Calculated properties

With r2SCAN+SOC, we obtain for tetragonal Fe2NbGa in P4/mmm, #123 a magnetic anisotropy constant of 1.03 MJ/m³ and a magnetic anisotropy energy of 0.18 meV per magnetic atom.